Computed values

* gaseous GaH2Cl⁻, doublet, anion of: chlorodihydridogallium: ωB97X-D3(BJ) Hirshfeld charge on the Ga atom -0.13 e, Hirshfeld charge on each H atom -0.21 e, Hirshfeld charge on the Cl atom -0.46 e, Hirshfeld spin population on the Ga atom 0.79, Hirshfeld spin population on each H atom 0.07, Hirshfeld spin population on the Cl atom 0.07
* gaseous GaMe2(OH2), name: aquadimethylgallium: ωB97X-D3(BJ) Hirshfeld charge on the Ga atom 0.23 e, Hirshfeld charge on each methyl ligand -0.20 e, Hirshfeld charge on the aqua ligand 0.18 e, Hirshfeld spin population on the Ga atom 0.72, Hirshfeld spin population on each methyl ligand 0.12, Hirshfeld spin population on the aqua ligand 0.04
* gaseous GaH2Ph⁺, doublet, cation of: dihydrido(phenyl)gallium: ωB97X-D3(BJ) Hirshfeld charge on the Ga atom 0.57 e, Hirshfeld charge on each lone H on the central Ga -0.08 e, Hirshfeld charge on the phenyl ligand 0.59 e, Hirshfeld spin population on the Ga atom 0.07, Hirshfeld spin population on each lone H on the central Ga 0.01, Hirshfeld spin population on the phenyl ligand 0.92
* gaseous GaH2(OiPr)⁺, doublet, cation of: dihydrido(isopropoxo)gallium: ωB97X-D3(BJ) Hirshfeld charge on the Ga atom 0.65 e, Hirshfeld charge on each lone H on the central Ga -0.05 e, Hirshfeld charge on the isopropoxo ligand 0.45 e, Hirshfeld spin population on the Ga atom 0.01, Hirshfeld spin population on each lone H on the central Ga 0.01, Hirshfeld spin population on the isopropoxo ligand 0.96
* gaseous GaHMe⁻, singlet, anion of: hydrido(methyl)gallium: ωB97X-D3(BJ) Hirshfeld charge on the Ga atom -0.32 e, Hirshfeld charge on the lone H on the central Ga -0.27 e, Hirshfeld charge on the methyl ligand -0.41 e
* gaseous GaMe3(AsH3), name: (arsine)trimethylgallium: ωB97X-D3(BJ) Hirshfeld charge on the Ga atom 0.38 e, Hirshfeld charge on each methyl ligand -0.20 e, Hirshfeld charge on the arsine ligand 0.23 e
* gaseous GaMe2⁻, singlet, anion of: dimethylgallium: ωB97X-D3(BJ) Hirshfeld charge on the Ga atom -0.21 e, Hirshfeld charge on each methyl ligand -0.39 e
* gaseous GaEtCl, name: chloro(ethyl)gallium: ωB97X-D3(BJ) Hirshfeld charge on the Ga atom 0.35 e, Hirshfeld charge on the ethyl ligand -0.10 e, Hirshfeld charge on the Cl atom -0.26 e, Hirshfeld spin population on the Ga atom 0.67, Hirshfeld spin population on the ethyl ligand 0.24, Hirshfeld spin population on the Cl atom 0.09
* gaseous GaMe(NH2)2, name: diamido(methyl)gallium: ωB97X-D3(BJ) Hirshfeld charge on the Ga atom 0.53 e, Hirshfeld charge on the methyl ligand -0.15 e, Hirshfeld charge on each amido ligand -0.19 e
* gaseous GaHMe2⁺, doublet, cation of: hydridodimethylgallium: ωB97X-D3(BJ) Hirshfeld charge on the Ga atom 0.72 e, Hirshfeld charge on the lone H on the central Ga -0.03 e, least positive Hirshfeld charge on one methyl ligand 0.04 e, most positive Hirshfeld charge on one methyl ligand 0.27 e, Hirshfeld spin population on the Ga atom 0.17, Hirshfeld spin population on the lone H on the central Ga 0.03
* gaseous GaMe2(NSi2H6)⁺, doublet, cation of: (disilylamido)dimethylgallium: ωB97X-D3(BJ) Hirshfeld charge on the Ga atom 0.62 e, Hirshfeld charge on each methyl ligand -0.03 e, Hirshfeld charge on the disilylamido ligand 0.43 e, Hirshfeld spin population on the Ga atom 0.02, Hirshfeld spin population on each methyl ligand 0.02, Hirshfeld spin population on the disilylamido ligand 0.93
* gaseous GaH(PH3)⁻, doublet, anion of: hydrido(phosphine)gallium: ωB97X-D3(BJ) Hirshfeld charge on the Ga atom -0.60 e, Hirshfeld charge on the lone H on the central Ga -0.26 e, Hirshfeld charge on the phosphine ligand -0.14 e, Hirshfeld spin population on the Ga atom 0.70, Hirshfeld spin population on the lone H on the central Ga 0.03, Hirshfeld spin population on the phosphine ligand 0.27
* gaseous GaH(OH), name: hydrido(hydroxo)gallium: ωB97X-D3(BJ) Hirshfeld charge on the Ga atom 0.35 e, Hirshfeld charge on the lone H on the central Ga -0.10 e, Hirshfeld charge on the hydroxo ligand -0.25 e, Hirshfeld spin population on the Ga atom 0.73, Hirshfeld spin population on the lone H on the central Ga 0.16, Hirshfeld spin population on the hydroxo ligand 0.11
* gaseous GaHF2⁻, doublet, anion of: difluorohydridogallium: ωB97X-D3(BJ) Hirshfeld charge on the Ga atom 0.06 e, Hirshfeld charge on the H atom -0.20 e, Hirshfeld charge on each F atom -0.43 e, Hirshfeld spin population on the Ga atom 0.77, Hirshfeld spin population on the H atom 0.12, Hirshfeld spin population on each F atom 0.05
* gaseous GaF3(thf)⁻, doublet, in loosely held pieces, anion of: trifluoro(tetrahydrofuran)gallium: ωB97X-D3(BJ) Hirshfeld charge on the Ga atom 0.27 e, least positive Hirshfeld charge on one F atom -0.39 e, most positive Hirshfeld charge on one F atom -0.37 e, Hirshfeld spin population on the Ga atom 0.79, Hirshfeld spin population on each F atom 0.07